1. bare monoclinic HfO2(001), C atom (bonded to H, 2 C and Ru; one of 8 alike) of intact adsorbed RuCp2, coverage 0.95 per nm²: r²SCAN ΔSCF on r²SCAN+rVV10 geometries (remark: its lab check passed, but had no case like this; the surface is metastable, as it has a lower form; a bond of the surface opens) binding energy E$_b$ of the carbon 1s level with respect to the vacuum level of the surface without adsorbates (calibrated to one measured line) 290.67 eV
2. Cu(111) (clean surface), C atom (in a molecule with no bond to the surface; bonded to H and 2 C; one of 2 alike) of intact adsorbed pyrrole, surface coverage 1.14 nm⁻²: PBEsol ΔSCF on r²SCAN+rVV10 geometries (remark: its lab check passed, but had no case like this; a charge-transfer final state, so the main line may lie higher) C 1s core-level binding energy (CLBE, Fermi-level reference, aligned to one measured peak) 284.59 eV
3. GaN(10-10) (clean surface), C atom (in CH3; bonded to 3 H, and to Ga of the surface) of reacted SiHMe3 (split into C2H7Si (on N) and CH3 (on Ga)), surface coverage 1.01 nm⁻²: PBEsol ΔSCF on r²SCAN+rVV10 geometries (remark: its lab check passed, but had no case like this; other products may be lower) binding energy E$_b$ of the carbon 1s level with respect to the vacuum level of the surface without adsorbates (calibrated to one measured line) 288.64 eV
4. amorphous InGaZnO$_4$ bearing 6.9 OH groups per square nanometer, C atom (in C5H14NOSn; bonded to 3 H and N; one of 2 alike) of the adsorbed product of the step O-Sn(iPr)(NMe2)2* + H2O → O-Sn(iPr)(NMe2)(OH)* + HNMe2 (earlier: Sn(iPr)(NMe2)3 binds at O-H and loses NMe2 as HNMe2), surface coverage 0.86 nm⁻²: HSE06 ΔSCF on r²SCAN+rVV10 geometries (remark: its lab check passed, but had no case like this; one small patch, and a learned potential made the glass; the surface is metastable, as it has a lower form; the product may have lower forms) binding energy E$_b$ of the carbon 1s level with respect to the vacuum level of the surface without adsorbates (calibrated to one measured line) 290.54 eV
5. hydroxyl-terminated hexagonal La$_2$O$_3$(0001) with a surface OH density of 10.0 nm⁻², C atom (bonded to O and 2 C, and to O of the surface) of intact adsorbed acetylacetone (enol), surface coverage 0.83 nm⁻²: PBEsol ΔSCF on r²SCAN+rVV10 geometries (remark: its lab check passed, but had no case like this; one of several forms of this termination; the surface is metastable, as it has a lower form; at best metastable, as a reacted form is lower; a bond of the surface opens; a little less sure, as it converged slowly) binding energy E$_b$ of the carbon 1s level with respect to the vacuum level of the surface without adsorbates (calibrated to one measured line) 291.26 eV
6. Ru(0001)-p(2×2)-O (θ = 1/4, hcp sites), C atom (bonded to H and 2 C, and to Ru of the surface; one of 2 alike) of intact adsorbed NiCp2, surface coverage 0.99 nm⁻²: RPBE ΔSCF on r²SCAN+rVV10 geometries (remark: its lab check passed, but had no case like this; partly dissociated, with a bond stretched by over 18%) C 1s core-level binding energy (CLBE, Fermi-level reference, aligned to one measured peak) 283.37 eV
7. amorphous Si3N4 with 4.3 F and 4.3 NH per nm², C atom (bonded to 3 H and C) of intact adsorbed EtOH, coverage 0.86 per nm²: r²SCAN ΔSCF on r²SCAN+rVV10 geometries (remark: its lab check passed, but had no case like this; one small patch, and a learned potential made the glass; the surface is metastable, as it has a lower form) binding energy E$_b$ of the carbon 1s level with respect to the vacuum level of the surface without adsorbates (calibrated to one measured line) 290.77 eV
8. RuAl(110) (clean surface), C atom (bonded to H and 2 C, and to Al of the surface) of intact adsorbed phenol, surface coverage 1.00 nm⁻²: PBEsol ΔSCF on r²SCAN+rVV10 geometries (remark: its lab check passed, but had no case like this) C 1s core-level binding energy (CLBE, Fermi-level reference, aligned to one measured peak) 284.36 eV
9. bare MgO(100), C atom (bonded to 2 H, N and C; one of 4 alike) of intact adsorbed SiH2(NEt2)2, coverage 0.57 per nm²: PBEsol ΔSCF on r²SCAN+rVV10 geometries (remark: its lab check passed, but had no case like this) binding energy E$_b$ of the carbon 1s level with respect to the vacuum level of the surface without adsorbates (calibrated to one measured line) 289.95 eV
10. AlN(10-10) (clean surface), C atom (in C6H14N; bonded to 3 H and C; C-C 1.54 Å; one of 2 alike) of the adsorbed product of the step SiH3(NiPr2) → SiH3* + NiPr2*, surface coverage 1.08 nm⁻²: HSE06 ΔSCF on r²SCAN+rVV10 geometries (remark: its lab check passed, but had no case like this; the product may have lower forms) binding energy E$_b$ of the carbon 1s level with respect to the vacuum level of the surface without adsorbates (calibrated to one measured line) 289.81 eV
11. bare diamond(100), with symmetric dimers (2×1), surface C atom (bonded to 3 C, and to S of the adsorbate; 0.1 Å above the adsorbate-free surface's top heavy atom) beside reacted EtSH (split into C2H5S (on C) and H (on C)), surface coverage 0.99 nm⁻²: r²SCAN ΔSCF on r²SCAN+rVV10 geometries (remark: its lab check passed, but had no case like this; other products may be lower) binding energy E$_b$ of the carbon 1s level with respect to the vacuum level of the surface without adsorbates (calibrated to one measured line) 291.05 eV, C 1s chemical shift referenced to the substrate's own C 1s line 0.10 eV, C 1s CLS in the initial-state approximation, relative to the substrate peak 0.28 eV, final-state contribution to the C 1s core-level shift relative to the substrate peak -0.18 eV
12. bare TiN(100), C atom (in CH3; bonded to 3 H, and to Ti of the surface) of the adsorbed product of the step GaMe3 → GaMe2* + Me*, coverage 0.86 per nm²: r²SCAN ΔSCF on r²SCAN+rVV10 geometries (remark: its lab check passed, but had no case like this; the program warned about the relaxation's electronic state; the product may have lower forms) C 1s core-level binding energy (CLBE, Fermi-level reference, aligned to one measured peak) 283.08 eV